Simulation summary

[r2SCAN meta-GGA] Nowotny–Juza ZnLiAs: frequency of the highest polar LO mode = 361 cm⁻¹
[r2SCAN meta-GGA] WSnCaO6 in P-31c, at T = 300 K: phononic part of the thermal conductivity for heat flow along the crystallographic a axis = 6.0 W/m-K, b-axis lattice thermal conductivity = 6.0 W/m-K, lattice part of the thermal conductivity along c = 3.0 W/m-K
[r2SCAN meta-GGA] MnHC2O3 in P2_1/c: dν/dP of the highest-wavenumber mode = -4.9 cm-1/GPa, mode gamma of the highest-energy phonon = -0.06, lowest mode Grüneisen constant from 50 cm-1 upwards = -0.5, K0 = 47 GPa
[r2SCAN meta-GGA] Zn2AlCr3S8 in R-3m: centroid of the Zn-projected phonon DOS = 151 cm⁻¹, centroid of the Al-projected phonon DOS = 285 cm⁻¹, centroid of the Cr-projected phonon DOS = 242 cm⁻¹, centroid of the S-projected phonon DOS = 280 cm⁻¹
[r2SCAN+rVV10] ordered Ba0.5Sr0.5Te in P4/mmm, at T = 300 K: frequency at 50% cumulative lattice thermal conductivity = 51 cm⁻¹, frequency at 90% cumulative lattice thermal conductivity = 80 cm⁻¹
[PBEsol + spin-orbit coupling] CuIr3 in R-3m: a-axis resistivity at 300 K = 7.7 μΩ cm, electrical resistivity along the c axis at 300 K = 12 μΩ cm
[r2SCAN + spin-orbit coupling] GaAuHf in P-6m2 (remark: The undoped crystal's own electrons and holes change the coefficient by 10 μV/K or more up to 10²¹ per cm³ at 300 K, up to 10²¹ at 600 K and up to 10²¹ at 900 K, and the second set's often at heavier doping and lower temperature too. Those values, of which some even have their sign reversed, hang on the overlap, and on giving electrons and holes the same relaxation time. HSE06 gives these bands no gap): thermoelectric power of the undoped crystal at 300 K = -16 μV/K, thermoelectric power of the undoped crystal at 600 K = -17 μV/K, thermoelectric power of the undoped crystal at 900 K = -14 μV/K
[r2SCAN+rVV10] BiSnBa2As in P2_1/m: centroid of the Ba-projected phonon DOS = 75 cm⁻¹, centroid of the Sn-projected phonon DOS = 111 cm⁻¹, centroid of the Bi-projected phonon DOS = 58 cm⁻¹, centroid of the As-projected phonon DOS = 135 cm⁻¹